First-principles data

At the r2SCAN meta-GGA level, an iridium-on-platinum substitution (Ir$_{Pt}$) (4-fold site) in Ga$_4$AuPt$_3$Ba$_2$ (P$\bar{4}$m2) (1 out of 12) shows an a of 4.544 Å, a lattice parameter c of 10.36 Å, a doped-site bond distance d$_{avg}$, averaged over the 4 nearest neighbours of 2.570 Å and a relative change in volume per atom of -0.340 %. At the SevenNet-l3i5 (machine-learned potential) level, CsTiO6I (P312) shows an E$_f$ of -1.56 eV atom⁻¹. According to r2SCAN meta-GGA, Co$_3$Ti$_2$Ge (P6$_3$/mmc) has a volume per atom of 12.5 Å³/atom. At the HSE06 hybrid DFT level, the Sn$_2$Cu(111) surface (Fm$\bar{3}$m) (14.8 Å thick layer) (remark: doubtful: it includes the strain energy of another functional's geometry) shows a surface energy of 0.50 J m-2.